- Pd3Ga (P4/mbm): r2SCAN rigidity modulus 55.1 GPa, modulus of elasticity 149 GPa, Poisson's ratio (μ) 0.35, ρ_calc 10.9 g cm⁻³, inverse volume compressibility 168 GPa, universal anisotropy factor AU 0.35